DFT results

formula  case  functional  remark  stable charge state across the Si0.75Ge0.25 band gap [e]
a Si dangling bond (backed by three O) with added F near the interface of SiO2 on Si0.75Ge0.25(001) strained to Si  3.6 Å into the amorphous SiO2 from interface 2  r²SCAN  one site in one model; shallow levels aren't counted; a lower structure may be missing  0.00
As on Si's site near the interface of pseudomorphic Si0.75Ge0.25 on Si(001)  2.0 Å deep on the Si side of interface 1, 4 Si bonds at the site  TASK  one site in one model; shallow levels aren't counted  1